Simulation summary

Q: What does DFT-r2SCAN give for Zr2SiSe (P63/mmc)?
A: The density is 5.84 g/cm³, the cohesive energy is 5.65 eV/atom and the states at Fermi level is 0.503 per eV per atom.

Q: What does DFT-r2SCAN give for Co4K3As4 (I-43m)?
A: The density is 5.11 g/cm³, the energy above competing phases is 194 meV/atom, the cohesive energy is 3.19 eV/atom and the states at Fermi level is 0.56 per eV per atom.

Q: What does DFT-r2SCAN give for CaLuCuZn3As4 (P3m1)?
A: The density is 6.48 g/cm³, the energy above competing phases is 25 meV/atom and the cohesive energy is 3.38 eV/atom.

Task: estimate the r2SCANh result for Al7ScP8 (P-4m2).
Answer: density 2.37 g/cm³ and energy above competing phases 90 meV/atom